DFT results

- 1L-gallium(II) sulfide/1L-Bi2Te2S: r²SCAN+rVV10 with HSE06 band edges (remark: this method failed a lab check: barrier for holes) hole barrier from the lower sheet into the upper 1.17 eV
- 1L-zirconium nitride chloride/1L-molybdenum ditelluride: r²SCAN+rVV10 with HSE06 band edges (remark: this method failed a lab check: barrier for holes) hole barrier from the lower sheet into the upper 2.38 eV
- 1L-Mo0.5W0.5S2/1L-MoTeSe: r²SCAN+rVV10 with HSE06 band edges (remark: this method failed a lab check: barrier for holes) hole barrier from the lower sheet into the upper 0.298 eV
- BN on phosphorene: r²SCAN+rVV10 with HSE06 band edges (remark: this method failed a lab check: barrier for holes) hole barrier from the lower sheet into the upper 1.34 eV
- BN on WTeS: r²SCAN+rVV10 with HSE06 band edges (remark: this method failed a lab check: barrier for holes) hole barrier from the lower sheet into the upper 0.649 eV
- MoS2 on SnS: r²SCAN+rVV10 with HSE06 band edges (remark: this method failed a lab check: barrier for holes) hole barrier from the lower sheet into the upper 0.989 eV
- 1L-hafnium diselenide/1L-Mo0.25W0.75Te2: r²SCAN+rVV10 with HSE06 band edges (remark: unreliable, as it has next to no gap; this method failed a lab check: barrier for holes) hole barrier from the lower sheet into the upper 0.962 eV
- 1L-WTeSe/1L-WSeTe: r²SCAN+rVV10 with HSE06 band edges (remark: this method failed a lab check: barrier for holes) hole barrier from the lower sheet into the upper 0.677 eV
- 1L-zirconium triselenide/1L-gallium selenide: r²SCAN+rVV10 with HSE06 band edges (remark: this method failed a lab check: barrier for holes) hole barrier from the lower sheet into the upper -0.568 eV
- 1L-hafnium nitride chloride/1L-In2Se3-oct: r²SCAN+rVV10 with HSE06 band edges (remark: this method failed a lab check: barrier for holes) hole barrier from the lower sheet into the upper 0.576 eV
- 1L-HfSSe/1L-gallium(II) sulfide: r²SCAN+rVV10 with HSE06 band edges (remark: this method failed a lab check: barrier for holes) hole barrier from the lower sheet into the upper -0.635 eV
- MgCl2 on PtO2: r²SCAN+rVV10 with HSE06 band edges (remark: this method failed a lab check: barrier for holes) hole barrier from the lower sheet into the upper 0.925 eV